Calculated properties

* Ta4SiC2 (space group No. 63), neutral Ta monovacancy (VTa) (4-fold site), 42-atom cell, from the pure elements: r²SCAN E_form 3.58 eV